1. orthorhombic Zr2AuAg (space group Pmmm): PBEsol heat of formation -0.31 eV per atom
2. tetragonal ZrWAg (space group P4/nmm): MS2 (remark: doubtful: it relaxed to a cell whose proportions differ from the given one's by over 8%) heat of formation -0.01 eV per atom
3. orthorhombic HfGe2TiO8 (space group Imm2): LAK (remark: doubtful: it includes the strain energy of another functional's geometry) heat of formation -2.70 eV per atom
4. tetragonal BaAg3Pb (space group I4mm): WC heat of formation -0.18 eV per atom
5. Fr2CuCl5 (space group P4/mmm): r²SCAN heat of formation -1.42 eV per atom
6. monoclinic Sr2Sn4Te5S (space group C2/m): AM05 heat of formation -0.74 eV per atom
7. Ca4N2ClI (space group R-3m): PBEsol heat of formation -1.50 eV per atom
8. rhombohedral Hf3Mg2 (space group R-3m): MACE-MPA-0 (machine-learned potential) heat of formation 0.19 eV per atom
9. cubic Co2ZnSn (space group Fm-3m): optB88-vdW (remark: doubtful: it includes the strain energy of another functional's geometry) heat of formation -0.01 eV per atom
10. orthorhombic Sr4SSe3 (space group Pmmm): LDA (remark: doubtful: it includes the strain energy of another functional's geometry) heat of formation -2.15 eV per atom
11. trigonal Hf5S2Se6Te2 (space group P3m1): rVV10 heat of formation -1.25 eV per atom
12. monoclinic La4Sn3Ge (space group Cm): BEEF-vdW (remark: doubtful: it includes the strain energy of another functional's geometry) heat of formation -0.77 eV per atom
13. tetragonal BaMg2Au2 (space group I4/mmm): PET-MAD-S 1.6 (machine-learned potential) heat of formation -0.66 eV per atom
14. monoclinic Cs2RbIr3S6 (space group Cm): LDA heat of formation -0.95 eV per atom
15. rock salt zirconium carbide: RPA@r²SCAN heat of formation -0.99 eV per atom; vs experiment: formation enthalpy = -47.8 kcal/mol
16. monoclinic Zr2N2O (space group C2/m): PBEsol (remark: doubtful: two programs disagree under PBEsol) heat of formation -2.16 eV per atom
17. RuPt3 (space group Pm-3m): LDA heat of formation 0.07 eV per atom
18. monoclinic BaSrN6Cl2 (space group Pm): PBEsol heat of formation -0.98 eV per atom
19. WC-type ZrSe (space group P-6m2): RPA@r²SCAN (remark: doubtful: it includes the strain energy of another functional's geometry) heat of formation -1.56 eV per atom
20. Ca3PtO4 (space group I4/mmm): LDA (remark: doubtful: it includes the strain energy of another functional's geometry) heat of formation -2.72 eV per atom
21. hexagonal Ba2Ge3Si (space group P-6m2): r²SCAN heat of formation -0.48 eV per atom
22. orthorhombic SrMgZn2H4F4 (space group Cmmm): optB86b-vdW (remark: doubtful: it includes the strain energy of another functional's geometry) heat of formation -1.60 eV per atom
23. orthorhombic HgSnAsSb (space group I212121): TM (remark: doubtful: it includes the strain energy of another functional's geometry) heat of formation 0.09 eV per atom
24. cubic Ti3Ge (space group Pm-3n): RPA@r²SCAN heat of formation -0.39 eV per atom
25. hexagonal KGeSb (space group P63mc): PET-OMAD-S (machine-learned potential) heat of formation -0.27 eV per atom
26. tetragonal YHfInAl (space group P4mm): LDA heat of formation -0.38 eV per atom
27. Hf6SeS5 (space group P-62m): r²SCAN heat of formation -1.50 eV per atom
28. monoclinic TaW2S4 (space group C2/m): WC (remark: doubtful: it includes the strain energy of another functional's geometry) heat of formation -0.76 eV per atom
29. rhombohedral BaSrPtZn (space group R3m): r²SCAN heat of formation -0.63 eV per atom
30. tetragonal ScFeGa5 (space group P4/mmm): r²SCAN heat of formation -0.33 eV per atom
31. tetragonal TiPtPd (space group P4/nmm): vdW-DF2 heat of formation -0.77 eV per atom
32. Cd4SnS4Te (space group R3m): revTPSS (remark: doubtful: it includes the strain energy of another functional's geometry) heat of formation -0.45 eV per atom